AgAu2F12 (P-1) / HSE06 hybrid DFT / theoretical minimum direct energy gap: 2.46 eV / theoretical band gap in the presence of spin-orbit coupling: 2.43 eV